zinc tungsten molybdenum nitride ZnWMoN₄ (space group R3m, rhombohedral), (112̄0) slab
functional: r2SCAN
specific surface energy: 3.30 J m-2

CsGeTe₂ (space group P2₁/c, monoclinic)
functional: r2SCAN+rVV10
shear elastic modulus: 8 GPa
Young's modulus E: 19 GPa